Calculations on Sc2 Se1 Si1 in No. 63 with DFT-r2SCAN yield a crystal density of 4.27 g/cm³, an energy above the lowest-energy combination of other phases of 4 meV atom⁻¹, a cohesive energy per atom of 5.18 eV atom⁻¹ and a D(EF) of 0.44 per eV per atom. Calculations on Ga1 Y2 in No. 62 with r²SCAN+rVV10 yield a crystal density of 5.31 g/cm³, an energy above the lowest-energy combination of other phases of 35 meV atom⁻¹, a cohesive energy per atom of 4.42 eV atom⁻¹ and a D(EF) of 0.46 per eV per atom. With DFT-HSE06, we obtain for P2 Sr1 Zr1 in No. 166 a crystal density of 4.37 g/cm³ and an energy above the lowest-energy combination of other phases of -4 meV atom⁻¹. With DFT-r2SCAN, we obtain for Tb4GeSi3 in Pmm2 a crystal density of 7.45 g/cm³, an energy above the lowest-energy combination of other phases of 6 meV atom⁻¹ and a D(EF) of 0.48 per eV per atom. With DFT-r2SCAN, we obtain for As1 Ga4 P3 in No. 215 a crystal density of 4.45 g/cm³, an energy above the lowest-energy combination of other phases of 6 meV atom⁻¹ and a cohesive energy per atom of 3.55 eV atom⁻¹. With DFT-r2SCAN, we obtain for Mg4 O9 Sb2 in No. 165 a crystal density of 4.98 g/cm³, an energy above the lowest-energy combination of other phases of -13 meV atom⁻¹ and a cohesive energy per atom of 4.87 eV atom⁻¹. With DFT-r2SCAN, we obtain for Ba6 Bi6 O17 in No. 71 a crystal density of 7.76 g/cm³, an energy above the lowest-energy combination of other phases of 60 meV atom⁻¹, a cohesive energy per atom of 4.52 eV atom⁻¹ and a D(EF) of 0.11 per eV per atom. With r²SCAN+rVV10, we obtain for Cd2ZnSe3 in Imm2 a crystal density of 5.55 g/cm³, an energy above the lowest-energy combination of other phases of 7 meV atom⁻¹ and a cohesive energy per atom of 2.82 eV atom⁻¹.